{"compound": "Ba2CaWO6", "space_group": "Fm-3m", "system": "(110) surface, 5.9 Å film", "method": "DFT (PBEsol)", "γ_surf [J m⁻²]": 0.91}